First-principles data

| Crystal | Space group | Theory | Result |
|---|---|---|---|
| CsVS3 | P-1, #2 | r²SCAN+rVV10 | energy offset ΔE to the next same-spin valence band 0.26 eV |
| Tl2PuGeSe4 | P2/m, #10 | r²SCAN+rVV10 | energy offset ΔE to the next same-spin valence band 0.37 eV |
| Cu(VO)2(PO4)2 | P2_1/c, #14 | r²SCAN+U | energy offset ΔE to the next same-spin valence band 0.00 eV |
| Cs2MnGeCl6 | Fm-3m, #225 | r²SCAN+U+rVV10 | energy offset ΔE to the next same-spin valence band 0.39 eV |
| NiGa2MoO6 | C2/c, #15 | r²SCAN+U | energy offset ΔE to the next same-spin valence band 0.01 eV |
| PbMgMnBr6 | P-31c, #163 | r²SCAN+U+rVV10 | energy offset ΔE to the next same-spin valence band 0.21 eV |
| ScV(PO4)2 | C2/m | r²SCAN+U | energy offset ΔE to the next same-spin valence band 0.49 eV |
| TiVO3 | R-3 | r²SCAN+U | energy offset ΔE to the next same-spin valence band 0.11 eV |
| Na2MnGa2O6 | C2/m, #12 | r²SCAN+U | energy offset ΔE to the next same-spin valence band 0.07 eV |
| NaLiNpS3 | P2_1/m, #11 | r²SCAN | energy offset ΔE to the next same-spin valence band 0.00 eV |
| LuNiF6 | C2/m, #12 | r²SCAN+U | energy offset ΔE to the next same-spin valence band 0.77 eV; absolute energy difference between the majority- and minority-spin VBMs 0.81 eV |
| Ba11Os4O24 | I4_1/a, #88 | r²SCAN | energy offset ΔE to the next same-spin valence band 0.00 eV |
| CsNi(CN)2Br | I4/mmm, #139 | r²SCAN | energy offset ΔE to the next same-spin valence band 0.19 eV |
| K3Ba2RuO6 | C2/m | r²SCAN | energy offset ΔE to the next same-spin valence band 0.01 eV |
| AgNiF4 | P21/c | r²SCAN+U | energy offset ΔE to the next same-spin valence band 0.11 eV |
| Sr2ZnNpS5 | Cmc21 | r²SCAN | energy offset ΔE to the next same-spin valence band 0.00 eV |